formula & case & theory & remark & a-axis soft-mode frequency [cm^-1] & soft-mode frequency along the b axis [cm^-1] & soft-mode frequency (E ∥ c) [cm^-1] & soft-mode share of the a-axis lattice permittivity & Δε$_{soft}$/ε$_{ion}$ along b & proportion of the ionic dielectric response along c arising from the soft phonon \\
\hline
superlattice built from repeated rutile TiO$_2$/ZrO$_2$ (101) bilayers & 1 and 3 cation planes in turn, stress-free, space group Pc, the ideal rutile cell's axes & DFT (PBEsol) & the same calculation in r2SCAN+rVV10 missed its lab check; the cell is polar, so this may be a frozen ferroelectric's response; undoped rutile TiO2 comes out much too soft & 195 & 178 & 204 & 0.44 & 0.32 & 0.18 \\
anatase TiO$_2$:In,Ta (1 In and 1 Ta at Ti sites, 16-formula-unit cell) & lowest arrangement found, stress-free, space group Pmm2, the ideal anatase cell's axes a ≤ b & DFT-LDA & the same calculation in r2SCAN+rVV10 missed its lab check; functionals disagree on whether it's polar & 40 & 107 & 316 & 0.41 & 0.14 & 0.23 \\
Pb-doped Sr$_4$Ti$_3$O$_{10}$ (Ruddlesden-Popper phase, 2 Sr replaced per 2 formula units) & lowest arrangement found, stress-free, space group P-1, the ideal Ruddlesden-Popper cell's axes a ≤ b & r2SCAN+rVV10 & this method missed its lab check; functionals disagree on whether it's polar & 87 & 38 & 70 & 0.52 & 0.82 & 0.29 \\
rutile TiO2 with 1 Sc for Ti and 1 Sb for Ti in 16 formula units & lowest arrangement found, stress-free, space group Fmm2, the ideal rutile cell's axes a ≤ b & DFT (PBEsol) & the same calculation in r2SCAN+rVV10 missed its lab check; functionals disagree on whether it's polar; the cell is polar, so this may be a frozen ferroelectric's response; undoped rutile TiO2 comes out much too soft & 30 & 30 & 84 & 0.68 & 0.68 & 0.19 \\
Mg-substituted rocksalt SrO (2 Mg_Sr per 16-f.u. cell) & one quasi-random cell, stress-free, space group Cm, pseudocubic axes a ≤ b ≤ c & r2SCAN+rVV10 & this method missed its lab check & 58 & 231 & 231 & 0.55 & 0.14 & 0.14 \\
(111)-oriented SrTiO$_3$/BaZrO$_3$ perovskite superlattice & 2 and 2 cation planes in turn, stress-free, space group P1, pseudocubic axes a ≤ b ≤ c & DFT (PBEsol) & the same calculation in r2SCAN+rVV10 missed its lab check; functionals disagree on how polar it is; the cell is polar, so this may be a frozen ferroelectric's response; omits the quantum motion that keeps real SrTiO3 non-polar & 32 & 36 & 32 & 0.27 & 0.37 & 0.32 \\
perovskite BaZrO3 with 1 Mg for Zr and 2 Ta for Zr in 8 formula units & lowest arrangement found, stress-free, space group P4/mmm, pseudocubic axes a ≤ b ≤ c & r2SCAN+rVV10 & this method missed its lab check; its symmetry isn't settled & 113 & 108 & 108 & 0.28 & 0.17 & 0.17 \\
anatase TiO$_2$:Ga,V (1 Ga and 1 V at Ti sites, 16-formula-unit cell) & lowest arrangement found, stress-free, space group P1, the ideal anatase cell's axes a ≤ b & DFT-LDA & the same calculation in r2SCAN+rVV10 missed its lab check; the cell is polar, so this may be a frozen ferroelectric's response & 252 & 256 & 344 & 0.43 & 0.17 & 0.30 \\
Mg-substituted rocksalt CaO (1 Mg_Ca per 16-f.u. cell) & stress-free, space group Im-3m, pseudocubic axes a ≤ b ≤ c & r2SCAN+rVV10 & this method missed its lab check & 156 & 156 & 156 & 0.11 & 0.11 & 0.11 \\
perovskite-phase SrZrO$_3$ with 1 nitrogen and 1 fluorine co-substituted for oxygen in every 8 formula units & lowest arrangement found, stress-free, space group P1, pseudocubic axes a ≤ b ≤ c & DFT-LDA & the same calculation in r2SCAN+rVV10 missed its lab check; the cell is polar, so this may be a frozen ferroelectric's response & 216 & 216 & 151 & 0.14 & 0.12 & 0.12 \\
Pb-doped Sr$_4$Ti$_3$O$_{10}$ (Ruddlesden-Popper phase, 1 Sr replaced per 2 formula units) & stress-free, space group P1, the ideal Ruddlesden-Popper cell's axes a ≤ b & DFT (PBEsol) & the same calculation in r2SCAN+rVV10 missed its lab check; the cell is polar, so this may be a frozen ferroelectric's response & 50 & 57 & 86 & 0.74 & 0.21 & 0.11 \\
16-formula-unit rock-salt MgO supercell with 2 B_Mg and 2 N_O & lowest arrangement found, stress-free, space group Cc, pseudocubic axes a ≤ b ≤ c & DFT-LDA & the same calculation in r2SCAN+rVV10 missed its lab check; the rock-salt cell is probably only metastable & 388 & 418 & 189 & 0.18 & 0.15 & 0.18 \\